nickel (Ni) (Fm-3m), silver impurity atom on the (111) facet, close-packed, square-faceted A steps separated by 12.0 Å terraces on unreconstructed vicinal (557), one Ag for every 7.3 Å of step by PBEsol (remark: not checked against measurements) => energetic preference for the best step site over the best terrace site (positive for accumulation at steps) 0.36 eV, shift in step-edge energy per unit length for terrace-to-step transfer of silver -49 meV/Å, base-10 logarithm of the occupation of the most favourable step site relative to the most favourable terrace site (dilute Boltzmann approximation, 25 °C) 6.1, base-10 logarithm of the occupation of the most favourable step site relative to the most favourable terrace site (dilute Boltzmann approximation, 200 °C) 3.9, base-10 logarithm of the occupation of the most favourable step site relative to the most favourable terrace site (dilute Boltzmann approximation, 400 °C) 2.7
ruthenium (Ru) (P6$_{3}$/mmc), gold impurity atom on the (0001) facet, B ledge (close-packed, triangular-microfacet riser) in an alternating A/B step train on the (01-19) vicinal plane, not reconstructed, 10.5 Å mean terrace width, one Au for each 8.1 Å of ledge by r²SCAN+rVV10 on rescaled PBEsol geometries (remark: not checked against measurements) => energetic preference for the best step site over the best terrace site (positive for accumulation at steps) 0.15 eV, shift in step-edge energy per unit length for terrace-to-step transfer of gold -18 meV/Å, base-10 logarithm of the occupation of the most favourable step site relative to the most favourable terrace site (dilute Boltzmann approximation, 25 °C) 2.5, base-10 logarithm of the occupation of the most favourable step site relative to the most favourable terrace site (dilute Boltzmann approximation, 200 °C) 1.6, base-10 logarithm of the occupation of the most favourable step site relative to the most favourable terrace site (dilute Boltzmann approximation, 400 °C) 1.1
platinum (Pt) (Fm-3m), O adatom on the (111) surface, unreconstructed vicinal (332) surface, close-packed B-type steps (triangular microfacet), terrace width 12.8 Å, one O atom per 8.3 Å of step length by RPBE on rescaled PBEsol geometries (remark: not checked against measurements) => energetic preference for the best step site over the best terrace site (positive for accumulation at steps) 0.25 eV, shift in step-edge energy per unit length for terrace-to-step transfer of oxygen -30 meV/Å, base-10 logarithm of the occupation of the most favourable step site relative to the most favourable terrace site (dilute Boltzmann approximation, 25 °C) 4.3, base-10 logarithm of the occupation of the most favourable step site relative to the most favourable terrace site (dilute Boltzmann approximation, 200 °C) 2.7, base-10 logarithm of the occupation of the most favourable step site relative to the most favourable terrace site (dilute Boltzmann approximation, 400 °C) 1.9
copper (Cu) (Fm-3m), silicon impurity atom on the (111) facet, close-packed, square-faceted A steps separated by 12.4 Å terraces on unreconstructed vicinal (557), one Si for every 7.6 Å of step by PBEsol (remark: not checked against measurements; sensitive to the k-mesh; the binding is too near zero to tell its sign) => energetic preference for the best step site over the best terrace site (positive for accumulation at steps) 0.00 eV, shift in step-edge energy per unit length for terrace-to-step transfer of silicon 0 meV/Å, base-10 logarithm of the occupation of the most favourable step site relative to the most favourable terrace site (dilute Boltzmann approximation, 25 °C) 0.0, base-10 logarithm of the occupation of the most favourable step site relative to the most favourable terrace site (dilute Boltzmann approximation, 200 °C) 0.0, base-10 logarithm of the occupation of the most favourable step site relative to the most favourable terrace site (dilute Boltzmann approximation, 400 °C) 0.0
palladium (Pd) (Fm-3m), cadmium impurity atom on the (111) facet, close-packed, square-faceted A steps separated by 13.4 Å terraces on unreconstructed vicinal (557), one Cd for every 8.2 Å of step by RPBE on rescaled PBEsol geometries (remark: not checked against measurements) => energetic preference for the best step site over the best terrace site (positive for accumulation at steps) 0.06 eV, shift in step-edge energy per unit length for terrace-to-step transfer of cadmium -7 meV/Å, base-10 logarithm of the occupation of the most favourable step site relative to the most favourable terrace site (dilute Boltzmann approximation, 25 °C) 1.0, base-10 logarithm of the occupation of the most favourable step site relative to the most favourable terrace site (dilute Boltzmann approximation, 200 °C) 0.7, base-10 logarithm of the occupation of the most favourable step site relative to the most favourable terrace site (dilute Boltzmann approximation, 400 °C) 0.5
Mo (Im-3m), solute Al on the (110) surface, unreconstructed, with the step along [1-11], on the vicinal (5 4 -1) surface with terraces 11.5 Å wide, one Al per 8.1 Å of step by r²SCAN+rVV10 on rescaled PBEsol geometries (remark: not checked against measurements) => energetic preference for the best step site over the best terrace site (positive for accumulation at steps) 0.10 eV, shift in step-edge energy per unit length for terrace-to-step transfer of aluminum -12 meV/Å, base-10 logarithm of the occupation of the most favourable step site relative to the most favourable terrace site (dilute Boltzmann approximation, 25 °C) 1.7, base-10 logarithm of the occupation of the most favourable step site relative to the most favourable terrace site (dilute Boltzmann approximation, 200 °C) 1.1, base-10 logarithm of the occupation of the most favourable step site relative to the most favourable terrace site (dilute Boltzmann approximation, 400 °C) 0.8